DFT results

Formula  Space group  System  Method  Remark  Result
ZB InP  -  substitutional Ti on the In site, [defect] = 1×10²⁰ cm⁻³, q = +1, ignoring scattering from mobile carriers  PBEsol (partly with r²SCAN force constants) + T-matrix and Boltzmann transport  the same calculation in r2SCAN missed its lab check on dopants that give free carriers  κ_L (300 K, defect mass perturbation only) 33.2 W/m·K
zinc-blende GaAs  F-43m  Ge on Ga's site, charge +1, no free-carrier scattering, 1e20 defects/cm³  r²SCAN + T-matrix and Boltzmann transport  this method missed its lab check on dopants that give free carriers; the defect's scattering is probably a little low  lattice thermal conductivity at 300 K with defect scattering from force-constant changes only 40.0 W/m·K
wurtzite BeO  P6_3mc  substitutional Mg on the Be site, charge state -2, free-carrier scattering neglected, defect concentration 1 × 10²⁰ cm⁻³, directionally averaged  r²SCAN + T-matrix and Boltzmann transport  this method missed its lab check on dopants that give free carriers; the defect's scattering is probably a little low  lattice thermal conductivity at 300 K with defect scattering from force-constant changes only 92.3 W/m·K
Mg1 O1  Fm-3m  substitutional Sc on the Mg site, [defect] = 1×10²⁰ cm⁻³, q = +1, ignoring scattering from mobile carriers  HSE06 (partly with r²SCAN force constants) + T-matrix and Boltzmann transport  the same calculation in r2SCAN missed its lab check on dopants that give free carriers; the defect's scattering is probably a little low  κ_ph at 300 K for a 20 nm phonon-boundary scattering length 18.1 W/m·K; κ_ph at 300 K for a 100 nm phonon-boundary scattering length 29.5 W/m·K; κ_ph at 300 K for a 1000 nm phonon-boundary scattering length 40.4 W/m·K
4H-SiC  P6_3mc  substitutional Zr on the C site, 4H lattice with 1·10²⁰ cm⁻³ Zr_C(k) centers, off-site geometry, +1 charge state, 1 unpaired electron each, ignoring phonon scattering by electrons and holes, average over x, y and z  PBEsol (partly with r²SCAN force constants) + T-matrix and Boltzmann transport  the same calculation in r2SCAN missed its lab check on dopants that give free carriers; the defect's scattering is probably a little low; leaves out scattering by the defect's spin or reorientation; from a small supercell, whose images affect the defect strongly  κ_ph at 300 K for a 20 nm phonon-boundary scattering length 19.1 W/m·K; κ_ph at 300 K for a 100 nm phonon-boundary scattering length 33.3 W/m·K; κ_ph at 300 K for a 1000 nm phonon-boundary scattering length 52.9 W/m·K
wurtzite ZnO  P63mc  La on Zn's site, charge +1, no free-carrier scattering, 1e20 defects/cm³  PBEsol (partly with r²SCAN force constants) + T-matrix and Boltzmann transport  the same calculation in r2SCAN missed its lab check on dopants that give free carriers; the defect's scattering is probably a little low  300 K lattice thermal conductivity k_⊥c 24.5 W/m·K; κ_L ∥ c at 300 K 27.0 W/m·K
Ga1 In1 O4 Zn1  R3m  substitutional Fe on the Ga site, ordered approximant, 1e20 defects/cc, each with charge +1 and 4 unpaired e⁻, excl. free-carrier scattering, directional avg.  HSE06 (partly with r²SCAN force constants) + T-matrix and Boltzmann transport  the same calculation in r2SCAN missed its lab check on dopants that give free carriers; the defect's scattering is probably a little low; leaves out scattering by the defect's spin or reorientation; the change in the bonds probably reaches beyond the atoms calculated; the real, disordered material conducts heat much less well  κ_ph at 300 K for a 20 nm phonon-boundary scattering length 5.65 W/m·K; κ_ph at 300 K for a 100 nm phonon-boundary scattering length 10.2 W/m·K; κ_ph at 300 K for a 1000 nm phonon-boundary scattering length 17.4 W/m·K
cubic diamond (C)  -  substitutional Ni impurity, -1 charge state with 3 unpaired e⁻, excluding scattering by free carriers  PBEsol (partly with r²SCAN force constants) + T-matrix and Boltzmann transport  the same calculation in r2SCAN missed its lab check on dopants that give free carriers; leaves out scattering by the defect's spin or reorientation; from a small supercell, whose images affect the defect strongly  lattice thermal conductivity κ_L (300 K, 1e17 defects/cm³) 2290 W/m·K; κ_L at 300 K with 1 × 10¹⁸ defects/cm³ 2150 W/m·K; phonon thermal conductivity at 300 K and a defect density of 1 × 10¹⁹ cm⁻³ 1560 W/m·K; 300 K lattice thermal conductivity at a defect density of 1E20 cm-3 612 W/m·K
wurtzite GaN  P6_3mc  O interstitial, q = -2, without phonon-carrier scattering, orientational average  PBEsol (partly with r²SCAN force constants) + T-matrix and Boltzmann transport  the same calculation in r2SCAN missed its lab check on dopants that give free carriers; the defect's scattering is probably a little low  lattice thermal conductivity κ_L (300 K, 1e17 defects/cm³) 224 W/m·K; κ_L at 300 K with 1 × 10¹⁸ defects/cm³ 219 W/m·K; phonon thermal conductivity at 300 K and a defect density of 1 × 10¹⁹ cm⁻³ 185 W/m·K; 300 K lattice thermal conductivity at a defect density of 1E20 cm-3 93.0 W/m·K; lattice thermal conductivity κ_L (300 K, 1e21 defects/cm³) 30.5 W/m·K
diamond cubic Si  Fd-3m  substitutional Au impurity, [defect] = 1×10²⁰ cm⁻³, q = -1, ignoring scattering from mobile carriers  r²SCAN + T-matrix and Boltzmann transport  this method missed its lab check on dopants that give free carriers; rough, as its electronic state depends on the k-points; sensitive to a small gap between the defect's levels  κ_L (300 K, defect mass perturbation only) 58.8 W/m·K; lattice thermal conductivity at 300 K with defect scattering from force-constant changes only 64.6 W/m·K
monoclinic ZrO2  P2_1/c  substitutional Sn on the Zr site, uncharged defects at 1E20/cm3, mean over crystal directions  r²SCAN + T-matrix and Boltzmann transport  this method missed its lab check; the host's anharmonic force constants fit less well than usual  κ_L (300 K, defect mass perturbation only) 10.7 W/m·K; lattice thermal conductivity at 300 K with defect scattering from force-constant changes only 10.0 W/m·K
beta-Ga2O3  C2/m  Zr on Ga's site, octahedral Ga site, charge +1, no free-carrier scattering, 1e20 defects/cm³, axes b < c < a  PBEsol (partly with r²SCAN force constants) + T-matrix and Boltzmann transport  the same calculation in r2SCAN missed its lab check on dopants that give free carriers; the defect's scattering is probably a little low  κ_L along a at 300 K 11.1 W/m·K; b-axis lattice thermal conductivity κ_lat at 300 K 18.4 W/m·K; lattice contribution to the thermal conductivity normal to both the a and b axes at 300 K 14.1 W/m·K
rutile SnO2  P42/mnm  Er on Sn's site, charge -1, no free-carrier scattering, 1e20 defects/cm³  r²SCAN + T-matrix and Boltzmann transport  this method missed its lab check on dopants that give free carriers; the defect's scattering is probably a little low  300 K lattice thermal conductivity k_⊥c 31.0 W/m·K; κ_L ∥ c at 300 K 44.2 W/m·K
c-BN  -  -  PBEsol (partly with r²SCAN force constants) + Boltzmann transport (3- and 4-phonon scattering)  only informally compared with measurements  lattice thermal conductivity κ_pure at 300 K (no phonon-isotope scattering) 1850 W/m·K
2H-AlN  -  Si interstitial, charge state +4, free-carrier scattering neglected, defect concentration 1 × 10²⁰ cm⁻³, directionally averaged  HSE06 (partly with r²SCAN force constants) + T-matrix and Boltzmann transport  the same calculation in r2SCAN missed its lab check on dopants that give free carriers; the defect's scattering is probably a little low; rough, as an atom is too loosely held to be harmonic  κ_ph at 300 K for a 20 nm phonon-boundary scattering length 22.9 W/m·K; κ_ph at 300 K for a 100 nm phonon-boundary scattering length 41.7 W/m·K; κ_ph at 300 K for a 1000 nm phonon-boundary scattering length 66.9 W/m·K
sapphire (Al2O3)  -  substitutional P on the O site, q = -1, without phonon-carrier scattering, orientational average  HSE06 (partly with r²SCAN force constants) + T-matrix and Boltzmann transport  the same calculation in r2SCAN missed its lab check on dopants that give free carriers; the defect's scattering is probably a little low  lattice thermal conductivity κ_L (300 K, 1e17 defects/cm³) 37.3 W/m·K; κ_L at 300 K with 1 × 10¹⁸ defects/cm³ 37.2 W/m·K; phonon thermal conductivity at 300 K and a defect density of 1 × 10¹⁹ cm⁻³ 35.8 W/m·K; 300 K lattice thermal conductivity at a defect density of 1E20 cm-3 27.7 W/m·K; lattice thermal conductivity κ_L (300 K, 1e21 defects/cm³) 14.3 W/m·K
cubic BP  -  substitutional Co on the B site, charge state +1, 1 unpaired electron, free-carrier scattering neglected, defect concentration 1 × 10²⁰ cm⁻³  r²SCAN + T-matrix and Boltzmann transport  this method missed its lab check on dopants that give free carriers; leaves out scattering by the defect's spin or reorientation; rough, as its spin state depends on the k-points  κ_ph at 300 K for a 20 nm phonon-boundary scattering length 24.2 W/m·K; κ_ph at 300 K for a 100 nm phonon-boundary scattering length 47.2 W/m·K; κ_ph at 300 K for a 1000 nm phonon-boundary scattering length 66.5 W/m·K
zinc-blende GaP  F-43m  Co on Ga's site, charge -1, 3 unpaired electrons, no free-carrier scattering, 1e20 defects/cm³  PBEsol (partly with r²SCAN force constants) + T-matrix and Boltzmann transport  the same calculation in r2SCAN missed its lab check on dopants that give free carriers; leaves out scattering by the defect's spin or reorientation; the change in the bonds probably reaches beyond the atoms calculated  κ_L (300 K, defect mass perturbation only) 93.0 W/m·K
diamond-cubic Ge  Fd-3m  substitutional Pd impurity, neutral, defect concentration 1 × 10²⁰ cm⁻³  PBEsol (partly with r²SCAN force constants) + T-matrix and Boltzmann transport  the same calculation in r2SCAN missed its lab check; the change in the bonds probably reaches beyond the atoms calculated; rough, as its electronic state depends on the k-points; the host's gap nearly or wholly closes in this functional; rough, as an atom is too loosely held to be harmonic; the force constants are rough  κ_ph at 300 K for a 20 nm phonon-boundary scattering length 5.30 W/m·K; κ_ph at 300 K for a 100 nm phonon-boundary scattering length 9.09 W/m·K; κ_ph at 300 K for a 1000 nm phonon-boundary scattering length 12.2 W/m·K
zinc blende AlP  F-43m  substitutional Sn on the P site, [defect] = 1×10²⁰ cm⁻³, q = -1, ignoring scattering from mobile carriers  PBEsol (partly with r²SCAN force constants) + T-matrix and Boltzmann transport  the same calculation in r2SCAN missed its lab check on dopants that give free carriers; the defect's scattering is probably a little low  κ_ph at 300 K for a 20 nm phonon-boundary scattering length 8.93 W/m·K; κ_ph at 300 K for a 100 nm phonon-boundary scattering length 16.4 W/m·K; κ_ph at 300 K for a 1000 nm phonon-boundary scattering length 25.1 W/m·K
cubic BAs  F-43m  interstitial H, charge -1, no free-carrier scattering, 1e20 defects/cm³  r²SCAN + T-matrix and Boltzmann transport  this method missed its lab check on dopants that give free carriers  κ_lat at 300 K with defect-induced IFC changes alone (defect mass set to zero) 197 W/m·K
beta-Si3N4  P6_3/m  substitutional S on the N site, isotropic average, 1 × 10²⁰ cm⁻³ defects of charge +1 at the N(2c) site on the C_3 axis, excluding scattering by free carriers  HSE06 (partly with r²SCAN force constants) + T-matrix and Boltzmann transport  the same calculation in r2SCAN missed its lab check on dopants that give free carriers; the defect's scattering is probably a little low; this method makes the pure crystal's conductivity far too high  lattice thermal conductivity at 300 K with defect scattering from force-constant changes only 142 W/m·K
zinc blende GeSi  -  substitutional Se on the Ge site, ordered structure, charge state +1, 1 unpaired electron, free-carrier scattering neglected  r²SCAN + T-matrix and Boltzmann transport  this method missed its lab check on dopants that give free carriers; leaves out scattering by the defect's spin or reorientation; the real, disordered material conducts heat much less well  lattice thermal conductivity κ_L (300 K, 1e17 defects/cm³) 127 W/m·K; κ_L at 300 K with 1 × 10¹⁸ defects/cm³ 118 W/m·K; phonon thermal conductivity at 300 K and a defect density of 1 × 10¹⁹ cm⁻³ 85.6 W/m·K; 300 K lattice thermal conductivity at a defect density of 1E20 cm-3 39.2 W/m·K; lattice thermal conductivity κ_L (300 K, 1e21 defects/cm³) 13.1 W/m·K
zinc blende AlAs  F-43m  substitutional C on the Al site, q = -1, without phonon-carrier scattering  HSE06 (partly with r²SCAN force constants) + T-matrix and Boltzmann transport  the same calculation in r2SCAN missed its lab check on dopants that give free carriers; the defect's scattering is probably a little low; from a small supercell, whose images affect the defect strongly; the force constants are rough  lattice thermal conductivity κ_L (300 K, 1e17 defects/cm³) 99.9 W/m·K; κ_L at 300 K with 1 × 10¹⁸ defects/cm³ 97.8 W/m·K; phonon thermal conductivity at 300 K and a defect density of 1 × 10¹⁹ cm⁻³ 82.4 W/m·K; 300 K lattice thermal conductivity at a defect density of 1E20 cm-3 41.0 W/m·K; lattice thermal conductivity κ_L (300 K, 1e21 defects/cm³) 13.1 W/m·K
zinc blende GaSb  -  substitutional B on the Sb site, [defect] = 1×10²⁰ cm⁻³, q = -2, ignoring scattering from mobile carriers  PBEsol (partly with r²SCAN force constants) + T-matrix and Boltzmann transport  the same calculation in r2SCAN missed its lab check on dopants that give free carriers; the host's gap nearly or wholly closes in this functional  κ_L (300 K, defect mass perturbation only) 22.3 W/m·K
monoclinic HfO2  P21/c  W on Hf's site, charge +2, no free-carrier scattering, 1e20 defects/cm³, averaged over directions  r²SCAN + T-matrix and Boltzmann transport  this method missed its lab check on dopants that give free carriers; the defect's scattering is probably a little low; the change in the bonds probably reaches beyond the atoms calculated; the host's anharmonic force constants fit less well than usual  κ_ph at 300 K for a 20 nm phonon-boundary scattering length 5.03 W/m·K; κ_ph at 300 K for a 100 nm phonon-boundary scattering length 7.75 W/m·K; κ_ph at 300 K for a 1000 nm phonon-boundary scattering length 10.7 W/m·K